DFT results

monoclinic HfO2 [P21/c], Lu on Hf's site next to Nb on Hf's site, charge -1, spin 1/2, about C1 symmetry, nucleus: Hf with 7 O at 2.06 to 2.25 Å, 3.44 Å from the atom with the most spin by HSE06 → net spin on the atom (in its Voronoi cell) 0.004 electrons, net d spin on the atom (in its PAW sphere) 0.003 electrons